Calculated properties

| compound | symmetry | case | functional | remark | result | experiment |
|---|---|---|---|---|---|---|
| a-Al₂O₃ (7.2 OH/nm²) | - | Mo(CO)6 adsorbed on a full inhibitor layer of hexafluoroacetylacetone (enol) (bound by Hhfac + OH* → C5HO2F6* + H2O; 2.7 per nm²), less one molecule per cell,, lateral cell area 1.11 nm², under 10 Pa of gas | transition-state theory on optB88-vdW//r2SCAN+rVV10 | not checked against measurements; one patch of a glass that a learned potential made; the slab has a lower form; with estimated vibrations | base-10 logarithm of the equilibrium fractional coverage of the intact adsorbate at 250 °C, without reactions -6.6 | - |
| reaction Ru(acac)2(CO)2(g) + 4/3 Al(CH3)3(g) → RuAl(s) + 1/3 Al(acac)(CH3)2(g) + 5/3 CH3CCC(CH3)O(g) + 17/6 CO(g) + 5/2 CH4(g) + 5/6 H2O(g) | - | acac: acetylacetonate | optB88-vdW//rev-vdW-DF2 | this method missed its lab check, putting depositions too far uphill | reaction energy without zero-point or thermal corrections 3.61 eV; Gibbs free energy of reaction at 200 °C and 1 bar partial pressure of each gas -0.85 eV; Gibbs free energy of reaction at 300 °C and 1 bar partial pressure of each gas -1.71 eV; Gibbs free energy of reaction at 400 °C and 1 bar partial pressure of each gas -2.56 eV | - |
| ZnInGaO₄ | R3m | substitutional Y impurity at the Zn site, ordered structure, charge state +1, phonon-carrier scattering neglected, defect concentration 1×10²⁰ cm⁻³, directionally averaged | PBEsol (partly with r2SCAN force constants) + T-matrix and Boltzmann transport | the same calculation in r2SCAN missed its lab check on dopants that give free carriers; the real, disordered material conducts heat much less well | phonon thermal conductivity at 300 K with the defect's mass mismatch but unchanged force constants 22.6 W m⁻¹ K⁻¹ | - |
| gas-phase electron-impact dissociative ionization RuOBr₄ + e⁻ → O⁺ + RuBr₄ + 2e⁻ | - | - | PBE0-D3(BJ)//ωB97X-D3(BJ) | not checked against measurements | Eth (thermochemical, 0 K) 16.98 eV | - |
| (101) surface of α-cristobalite SiO₂ with a single-silanol density of 4.9 nm⁻² | - | N atom (in C4H13MoN2; bonded to 2 C and Mo; N-C 1.45 to 1.46 Å, N-Mo 1.89 Å) of the adsorbed product of the step O-Mo(NMe2)3* → O-MoH(NMe2)2* + MeN=CH2 (earlier: Mo(NMe2)4 binds at O-H and loses NMe2 as HNMe2), surface coverage 0.61 nm⁻² | r2SCAN ΔSCF on r2SCAN+rVV10 geometries | not checked against measurements; not fully relaxed in its magnetic state; the product may have lower forms | core-level N 1s binding-energy shift (relative to N bonded to 2 C and Mo in gaseous Mo(NMe2)4) 1.47 eV; initial-state part of the N 1s shift (relative to N bonded to 2 C and Mo in gaseous Mo(NMe2)4) 2.03 eV; final-state (screening) part of the N 1s shift (relative to N bonded to 2 C and Mo in gaseous Mo(NMe2)4) -0.56 eV | - |
| diamond cubic Si | Fd3̄m | Fe at a substitutional site, charge +1, spin 3/2, about Cs symmetry, nucleus: Si with 3 Si at 2.33 to 2.37 Å and 1 Fe at 2.36 Å, 2.36 Å from the atom with the most spin | DFT-HSE06 | not fully relaxed; may be spin-contaminated; not a gapped ground state in this method; sensitive to the k-mesh; the isotropic part lacks core polarization | smallest-magnitude principal value of the ²⁹Si hyperfine tensor 7.81 MHz; ²⁹Si A-tensor principal component of second-largest magnitude 10.2 MHz; ²⁹Si principal hyperfine coupling constant of largest magnitude 10.7 MHz | - |
| c-In₂O₃ | - | substitutional Nb impurity at the In site, substituting at Wyckoff site 24d with 6 O around it at a mean 2.19 Å, best-case growth environment for doping, Nb and In chemical potentials -2.75 and -0.02 eV versus their elemental reservoirs | r2SCAN with HSE06 band edges | not checked against measurements | charge-state +2 formation energy (EF at the VB maximum) -5.52 eV; defect formation energy with EF halfway between the VBM and CBM -2.92 eV | - |
| MoOCl₄ + SiH₄ → MoO(SiH₃)Cl₃ + HCl (silylation, gas phase) | - | - | PW6B95-D3(BJ)//ωB97X-D3(BJ) (ωB97X-V for some structures) | not checked against measurements | singlet TS enthalpy relative to isolated reactants (T = 298 K) 111.0 kJ mol⁻¹ | - |
| Zn–acac bond cleavage (Zn(acac)* → Zn* + acac*) on the Cu(111) facet | - | acac: acetylacetonate | harmonic transition-state theory on rev-vdW-DF2 | this method missed its lab check on barriers | log10 of the forward rate coefficient in s⁻¹ at 200 °C 4.1; log10 of the forward rate coefficient in s⁻¹ at 300 °C 5.7; log10 of the forward rate coefficient in s⁻¹ at 400 °C 6.8; log10(k_rev/s⁻¹) at 300 °C, per site at unit coverages 12.1 | - |
| gas-phase ion-pair formation e⁻ + RhCp(C2H4) → Rh(C2H4)⁺ + Cp⁻ + e⁻ | - | - | B2GP-PLYP-D3(BJ)//ωB97X-D3(BJ) | not checked against measurements | Eth (thermochemical, 0 K) 8.85 eV | - |
| ZB InP | - | substitutional Si impurity at the In site | r2SCAN+rVV10 with HSE06 band edges + a hydrogenic model with r2SCAN's band mass | this method missed its lab check | (+/0) defect level above the top of the valence band 1.41 eV; (+/0) defect level below the bottom of the conduction band 0.01 eV | InP (F-43m): defect level below the conduction band = 7 meV, or 0.007 eV (for Si, donor) |
| amorphous multicomponent oxide with In, Ga and Zn cations in a mole ratio of 4:2:3 | - | O atom (bonded to 1 In and 2 Zn at 1.90 to 1.98 Å), pristine, quenched model 2 | LAK on r2SCAN geometries | such values missed their lab check; a learned potential made the glass | NQCC C_Q for ¹⁷O 4.44 MHz | - |
| A-type La₂O₃ | - | missing La atom, M_tot = 1 μ_B at q = 0, M_tot = 0 μ_B at q = -1, metastable state at q = 0 | HISS | the same atoms are lower as another defect | mass-weighted atomic displacement between the relaxed 0 and -1 charge states 3.82 amu^½ Å; maximum displacement of any atom between the q = 0 and q = -1 geometries 0.30 Å | - |
| calcium-doped HfO₂, antipolar orthorhombic phase (Pbca), 3.12% of cation sites doped, 1.56% of oxygen sites vacant as compensation | - | on a (111) polar-phase template at +1% epitaxial strain, in its own energetically favored orientation, one Hf₃₁CaO₆₃ quasirandom configuration | HSE06 on r2SCAN+rVV10 geometries | not checked against measurements | calculated electronic band gap (counting any defect levels) 5.57 eV | - |
| gaseous Ta(OH)2 | - | name: dihydroxotantalum | ωB97X-D3(BJ) | a ground state's spin is unsure | r(Ta-O) (center to ligand) 1.874 Å; θ(O–Ta–O) 180 degrees | - |
| gas-phase dissociative electron attachment e⁻ + ZrCl2(OtBu) → ZrCl(OtBu) + Cl⁻ | - | - | r2SCAN-D4//ωB97X-D3(BJ) | not checked against measurements; a ground state's spin is unsure | Eth (thermochemical, 0 K) 1.84 eV | - |